{"compound": "monoclinic HfO2", "space_group": "P21/c", "system": "Si on Hf's site next to Sr on Hf's site, charge -1, spin 1/2, about C1 symmetry, nucleus: Hf with 7 O at 2.01 to 2.33 Å, 2.1 Å from the atom with the most spin", "method": "DD-PBE0 on HSE06 geometries", "remark": "this charge is never the stable one", "local spin population from Voronoi analysis [electrons]": -0.002}
{"compound": "alpha-quartz SiO2", "system": "sulfur-boron pair (S_O–B_Si), charge +2, spin 1/2, about C1 symmetry, nucleus: S with 1 O at 1.58 Å and 1 Si at 2.36 Å, part of the defect and with the most spin", "method": "PBEsol on HSE06 geometries", "local spin population from Voronoi analysis [electrons]": 0.666}
{"compound": "3C-SiC", "space_group": "F-43m", "system": "silicon self-interstitial, 3C polytype, charge +2, spin 1, about C3v symmetry, nucleus: C with 4 Si at 1.87 to 1.91 Å, 4.73 Å from the atom with the most spin, mean of 3 alike", "method": "r2SCAN on HSE06 geometries", "remark": "the ground state is unsure; the cell is far too small for this state", "local spin population from Voronoi analysis [electrons]": 0.006}
{"compound": "rutile SnO2", "space_group": "P42/mnm", "system": "N on O's site next to N on O's site, charge -1, spin 1/2, about Cs symmetry, nucleus: Sn with 6 O at 2.04 to 2.07 Å, 4.7 Å from the atom with the most spin", "method": "r2SCAN on HSE06 geometries", "local spin population from Voronoi analysis [electrons]": -0.001}
{"compound": "HfZrO4", "space_group": "Pc", "system": "Ga on Hf's site next to Si on Hf's site, polar orthorhombic phase, Hf and Zr in alternate (001) planes, charge 0, spin 1/2, about C1 symmetry, nucleus: Zr with 7 O at 2.04 to 2.33 Å, 3.45 Å from the atom with the most spin", "method": "DFT-HSE06", "remark": "a lower, rearranged state exists", "local spin population from Voronoi analysis [electrons]": -0.002, "s-orbital spin population in the atom's PAW sphere [electrons]": -0.001, "d-orbital spin population in the atom's PAW sphere [electrons]": -0.001}
{"compound": "diamond cubic Si", "space_group": "Fd-3m", "system": "zinc-tellurium pair (Zn_Si–Te_Si), charge +1, spin 1/2, about Cs symmetry, nucleus: Te with 3 Si at 2.58 to 2.59 Å and 1 Zn at 2.69 Å, part of the defect, 3.94 Å from the atom with the most spin", "method": "PBEsol on HSE06 geometries", "remark": "probably depends on the cell's size", "local spin population from Voronoi analysis [electrons]": 0.005}
{"compound": "hafnon (HfSiO4)", "system": "vacancy-boron pair (Va_O–B_Si), charge 0, spin 1/2, about Cs symmetry, nucleus: Si with 4 O at 1.62 to 1.63 Å, 3.6 Å from the atom with the most spin", "method": "r2SCAN on HSE06 geometries", "local spin population from Voronoi analysis [electrons]": 0.003}
{"compound": "hexagonal GaN", "system": "nitrogen-scandium pair (N_i–Sc_Ga), charge +2, spin 1/2, about Cs symmetry, nucleus: Sc with 6 N at 2.02 to 2.40 Å, part of the defect, 2.36 Å from the atom with the most spin", "method": "DD-PBE0 on HSE06 geometries", "local spin population from Voronoi analysis [electrons]": 0.023}
{"compound": "MgO", "space_group": "Fm-3m", "system": "Ni on Mg's site, charge +1, spin 1/2, about D4h symmetry, nucleus: Ni with 6 O at 1.94 to 2.13 Å, part of the defect and with the most spin", "method": "r2SCAN on HSE06 geometries", "local spin population from Voronoi analysis [electrons]": 0.889}
{"compound": "monoclinic ZrO2", "system": "silicon-chlorine pair (Si_Zr–Cl_O), charge 0, spin 1/2, on the O site with 3 Zr at a mean 2.09 Å, about C1 symmetry, nucleus: Zr with 7 O at 2.05 to 2.31 Å, 3.3 Å from the atom with the most spin", "method": "PBEsol on HSE06 geometries", "remark": "this charge is never the stable one", "local spin population from Voronoi analysis [electrons]": 0.049}